First-principles data

Within r2SCAN+rVV10 shifted to the HSE06 gap, KTlTcBr6 [P-31c, No. 163] is found to have a refractive index at 589 nm (across c) of 2.37 and a refractive index at 589 nm (along c) of 2.42.